{"formula": "Si(100)-(2×1):Br with one Br on each dimer atom", "case": "etch step (*Si)2SiBr2 → the surface without it + SiBr2(g) (SiBr2 leaving; once the site has reacted with 1 HBr), 1.18 nm^2 surface supercell", "xc": "r2SCAN+rVV10", "remark": "includes the strain of a crowded layer", "Si-Si distance at the transition state (a bond that the reaction breaks, shorter of two) [Å]": 3.29, "Si-Si distance at the transition state (a bond that the reaction breaks, longer of two) [Å]": 4.30, "lower bound on the transition state's imaginary frequency [cm-1]": 39}